Computed values

compound & case & functional & remark & quadrupole coupling C_Q of ¹⁷O [MHz] \\
\hline
amorphous InGaZnO4 (cooled at 3 K/ps) & O atom (bonded to 1 In and 2 Ga at 1.90 to 2.11 Å), defect-free, quenched sample 1 & HSE06 on r²SCAN geometries & such values missed their lab check; a learned potential made the glass & 4.24 \\